gas-phase elimination of the SH⁻ anion from Sb(SH)2⁻ to leave Sb(SH) was studied in ωB97M-V//ωB97X-D3(BJ) (remark: not checked against measurements), where its dissociation energy D_0 equals 2.03 eV.